Q: What does PET-OMAD-S (machine-learned potential) give for tetragonal TiSnS4 [No. 82]?
A: The lowest optical phonon at the zone centre (negative if imaginary) is 74.69 cm⁻¹.

Task: estimate the GGA-PBE result for trigonal NbSi2CGe2 [No. 156].
Answer: density of states within about 0.2 eV of the Fermi level 0.408 states/eV per atom

Q: What does GGA-PBE give for orthorhombic CaZrGe2Si2 [No. 44]?
A: The volume is 20.4 Å³/atom.

Task: estimate the MACE-MPA-0 (machine-learned potential) result for orthorhombic AuCdPb8 [No. 21] (remark: without LO-TO splitting).
Answer: highest zone-center phonon 108 cm-1

Task: estimate the B3LYP result for cubic CsKPtF6 [No. 216] (ε_[111] = +2%, uniaxial).
Answer: calculated smallest direct gap 5.115 eV

Q: What does GGA-PBE give for tetragonal HfZrAs3Se [No. 99] (+3% (110) biaxial strain, out-of-plane dimension fixed)?
A: The calculated band gap is 0.00 eV.

Task: estimate the GGA-PBE result for trigonal TlAuSnF6 [No. 156] (remark: doubtful).
Answer: electron effective mass 1.84 m_e

Task: estimate the GGA-PBE result for monoclinic Nb2S5 [No. 5].
Answer: shortest distance from Nb to another atom 2.254 Å

Q: What does GGA-PBE give for monoclinic In4GaAlP6 [No. 8]?
A: The calculated band gap is 0.78 eV.

Q: What does GGA-PBE give for hexagonal HfZr5N6 [No. 187]?
A: The lattice constant a is 3.185 Å, the lattice constant c is 16.47 Å, the density is 8.246 g/cm³, the mean distance to the nearest neighbour is 2.290 Å, the shortest distance from N to its first shell of neighbours is 2.276 Å and the longest distance from N to its first shell of neighbours is 2.307 Å.

Task: estimate the HSE result for Cd4Se3Te [P3m1] (+2.4% biaxial strain in the (0001) plane, other dimensions held).
Answer: calculated band gap 0.90 eV

Task: estimate the HSE06@PBE result for wurtzite aluminium antimonide [No. 186] (under biaxial strain of +0.8% in the (0001) plane).
Answer: calculated smallest direct gap 1.468 eV
When unstrained AlSb (F-43m) is measured, the smallest direct gap is 2.22 eV (300 K, optical).

Task: estimate the GGA-PBEsol result for monoclinic silver aluminium diselenide [No. 6].
Answer: density 5.486 g/cm³, mean distance to the nearest neighbour 2.528 Å, lattice constant a 6.925 Å, lattice constant b 7.313 Å, lattice constant c 7.004 Å and β of the conventional cell 91.69 °
When AgAlSe2 (chalcopyrite, I-42d) is measured, the density is 5.07 g/cm³ (X-ray).

Task: estimate the HSE06@PBE result for trigonal SnPtS3Se [No. 156] (under biaxial strain of +1.6% in the (0001) plane).
Answer: calculated band gap 1.05 eV

Task: estimate the PET-OMat-S (machine-learned potential) result for Ti2NbHfSi4 [Pmmm].
Answer: formation energy -0.45 eV/atom

Q: What does GGA-PBE give for orthorhombic Ba3ZrNb2O9 [No. 65]?
A: The density of states within about 0.4 eV of the Fermi level is 0.209 states/eV per atom.